[PBEsol] anatase TiO2 with 1 Ga for Ti and 1 V for Ti in 16 formula units, lowest arrangement found, stress-free, space group P1, the ideal anatase cell's axes a ≤ b, single domain at 0 K and fixed strain (remark: the same calculation in r2SCAN+rVV10 missed its lab check; the cell is polar, so this may be a frozen ferroelectric's response): mean zero-frequency dielectric permittivity ε(0) = 47.7, total (electronic + ionic) dielectric constant along a = 57.4, b-axis static k value = 51.6, c-axis static dielectric constant = 34.0
[r2SCAN+rVV10] polar Pca2₁ phase of HfO₂ with 6.25 cat.% Lu and compensating vacancies on 1.56% of O sites, (001) epitaxial film, -2% biaxial strain, alloy modeled by one Hf₃₀Lu₂O₆₃ SQS (remark: not checked against measurements): mean static dielectric constant at fixed strain = 19.4, static dielectric constant perpendicular to the film plane at constant strain = 21.0, tr(ε∞)/3 = 4.69, static dielectric constant along the long a axis at fixed strain = 17.2, εb at fixed strain (static) = 20.1, low-frequency dielectric constant along [001], the polar axis, at constant strain = 21.0
[r2SCAN] V,N-codoped monoclinic ZrO₂ (P21/c) with V on 6.25% of cation sites and N on 3.12% of anion sites, cell and ions relaxed to zero stress, single Zr₃₀V₂O₆₂N₂ SQS cell: mean static dielectric constant at fixed strain = 21.0, ε_min^S (static, smallest principal value) = 18.0, intermediate principal value of the clamped static dielectric tensor = 22.5, largest principal static dielectric constant at fixed strain = 22.6
[r2SCAN] neodymium-doped tetragonal ZrO₂ (space group P42/nmc) with Nd on 6.25% of its cation sites and compensating vacancies on 1.56% of its O sites, -2% biaxial strain relative to the polar phase's (001) plane, lowest-energy orientation for this phase, one Zr₃₀Nd₂O₆₃ SQS cell (remark: the same calculation in r2SCAN+rVV10 missed its lab check): mean static dielectric constant at fixed strain = 44.1, through-thickness static dielectric constant κ at constant strain, for a film with its fourfold axis along the normal = 21.5, ε_min^S (static, smallest principal value) = 21.5, intermediate principal value of the clamped static dielectric tensor = 51.0, largest principal static dielectric constant at fixed strain = 59.8
[r2SCAN] polar Pca2₁ phase of HfO₂ with 6.25 cat.% Mg and compensating vacancies on 3.12% of O sites, (111) epitaxial film, -2% biaxial strain, alloy modeled by one Hf₃₀Mg₂O₆₂ SQS (remark: not checked against measurements): mean static dielectric constant at fixed strain = 20.6, static dielectric constant perpendicular to the film plane at constant strain = 22.6, tr(ε∞)/3 = 4.57, static dielectric constant along the long a axis at fixed strain = 17.9, εb at fixed strain (static) = 21.0, low-frequency dielectric constant along [001], the polar axis, at constant strain = 22.8
[PBEsol] polar Pca2₁ phase of HfO₂ with 6.25 cat.% Ba and compensating vacancies on 3.12% of O sites, (001) epitaxial film, -2% biaxial strain, alloy modeled by one Hf₃₀Ba₂O₆₂ SQS (remark: not checked against measurements): mean static dielectric constant at fixed strain = 21.4, static dielectric constant perpendicular to the film plane at constant strain = 23.6, tr(ε∞)/3 = 5.12, static dielectric constant along the long a axis at fixed strain = 19.3, εb at fixed strain (static) = 21.2, low-frequency dielectric constant along [001], the polar axis, at constant strain = 23.6
[r2SCAN+rVV10] P21/c HfO₂ co-doped with 3.12% Al and 3.12% Y on the cation sublattice, charge-compensated by vacancies on 1.56% of O sites, cell and ions relaxed to zero stress, single Hf₃₀AlYO₆₃ SQS cell: mean static dielectric constant at fixed strain = 17.3, ε_min^S (static, smallest principal value) = 14.8, intermediate principal value of the clamped static dielectric tensor = 18.3, largest principal static dielectric constant at fixed strain = 19.0
[r2SCAN+rVV10 with PBEsol's Born charges and ε∞] perovskite SrHfO₃ with 2 substitutional Gd_Sr and 1 V_Sr in 8 formula units, 0 K clamped monodomain response, lowest-energy atomic arrangement found, zero-stress geometry in Pm, axes apc ≤ bpc ≤ cpc (remark: this method missed its lab check): mean zero-frequency dielectric permittivity ε(0) = 23.6, total (electronic + ionic) dielectric constant along a = 26.2, b-axis static k value = 22.7, c-axis static dielectric constant = 21.9
[LDA] rutile TiO2 with 1 In for Ti and 1 interstitial Li in 16 formula units, lowest arrangement found, stress-free, space group P1, the ideal rutile cell's axes a ≤ b, single domain at 0 K and fixed strain (remark: the same calculation in r2SCAN+rVV10 missed its lab check; the rutile cell can't hold a distortion that may lower it; undoped rutile TiO2 comes out much too soft): mean zero-frequency dielectric permittivity ε(0) = 138, total (electronic + ionic) dielectric constant along a = 113, b-axis static k value = 127, c-axis static dielectric constant = 175
[r2SCAN+rVV10 with PBEsol's Born charges and ε∞] Ruddlesden-Popper Sr4Ti3O10 with 4 Ba for Sr in 2 formula units, lowest arrangement found, stress-free, space group Fmm2, the ideal Ruddlesden-Popper cell's axes a ≤ b, single domain at 0 K and fixed strain (remark: this method missed its lab check; functionals disagree over twofold along one direction; functionals disagree on whether it's polar; the cell is polar, so this may be a frozen ferroelectric's response): mean zero-frequency dielectric permittivity ε(0) = 142, total (electronic + ionic) dielectric constant along a = 189, b-axis static k value = 189, c-axis static dielectric constant = 46.9
[PBEsol] Si-doped monoclinic Hf₀.₇₅Zr₀.₂₅O₂ (P21/c) with 6.25% of cation sites substituted, cell and ions relaxed to zero stress, single Hf₂₃Zr₇Si₂O₆₄ SQS cell: mean static dielectric constant at fixed strain = 18.4, ε_min^S (static, smallest principal value) = 15.9, intermediate principal value of the clamped static dielectric tensor = 18.6, largest principal static dielectric constant at fixed strain = 20.6
[PBEsol] Pca2₁ HfO₂ with Y on 6.25% and P on 6.25% of the cation sites, cell and ions relaxed to zero stress, single Hf₂₈Y₂P₂O₆₄ SQS cell: mean static dielectric constant at fixed strain = 27.8, static dielectric constant along the long a axis at fixed strain = 21.4, εb at fixed strain (static) = 28.2, low-frequency dielectric constant along [001], the polar axis, at constant strain = 33.7
[PBEsol] (Ba, Hf) co-substituted perovskite SrTiO₃ (4 Ba on Sr sites and 4 Hf on Ti sites per 8 formula units), one special quasirandom structure, stress-free, SG Cc, pseudocubic axes a ≤ b ≤ c, single domain, 0 K, clamped (remark: the same calculation in r2SCAN+rVV10 missed its lab check; omits the quantum motion that keeps real SrTiO3 non-polar): mean zero-frequency dielectric permittivity ε(0) = 56.4, total (electronic + ionic) dielectric constant along a = 64.0, b-axis static k value = 52.5, c-axis static dielectric constant = 52.5
[r2SCAN+rVV10] Pca2₁ Hf₀.₅Zr₀.₅O₂ with Ca on 3.12% and W on 3.12% of the cation sites, cell and ions relaxed to zero stress, single Hf₁₅Zr₁₅CaWO₆₄ SQS cell: mean static dielectric constant at fixed strain = 23.6, static dielectric constant along the long a axis at fixed strain = 20.7, εb at fixed strain (static) = 25.4, low-frequency dielectric constant along [001], the polar axis, at constant strain = 24.8
[r2SCAN+rVV10] polar Pca2₁ phase of HfO₂ with 6.25 cat.% K and compensating vacancies on 4.69% of O sites, cell and ions relaxed to zero stress, single Hf₃₀K₂O₆₁ SQS cell (remark: the polar phase is strongly distorted): mean static dielectric constant at fixed strain = 22.0, static dielectric constant along the long a axis at fixed strain = 20.2, εb at fixed strain (static) = 22.1, low-frequency dielectric constant along [001], the polar axis, at constant strain = 23.7
[LDA] oxygen-deficient In-doped rutile TiO₂ (2 Ti-site In and 1 O vacancy in 24 f.u.), lowest in energy of the configurations sampled, zero-stress P1 structure, undistorted rutile axes a ≤ b, monodomain at 0 K with strain held fixed (remark: the same calculation in r2SCAN+rVV10 missed its lab check; the rutile cell can't hold a distortion that may lower it; the cell is polar, so this may be a frozen ferroelectric's response; undoped rutile TiO2 comes out much too soft): mean zero-frequency dielectric permittivity ε(0) = 194, total (electronic + ionic) dielectric constant along a = 165, b-axis static k value = 181, c-axis static dielectric constant = 235